- D03 Fe3Co (Fm-3m): DFT-r2SCAN largest atomic moment 2.87 μB, magnetisation 2.48 T, size of the spin polarisation at Fermi level 21 %, lead of parallel spins over the best other order 290 meV per magnetic atom; vs observed: Fe3Co (phase not stated): saturation magnetisation 2.504 T (298 K)
- Sb8S3 (No. 11): rev-vdW-DF2 formation energy -0.10 eV per atom